First-principles data

Compound	Space group	Theory	Formation energy [eV per atom]
TiV₂CN₂	#139	PET-OMat-S (machine-learned potential)	-1.01
V₂ClI₅	#38	rev-vdW-DF2	-0.90
AlB₂N₂P	#156	GGA-PBEsol	-0.69
Sr₄Bi₂O	#139	SevenNet-0 (machine-learned potential)	-1.49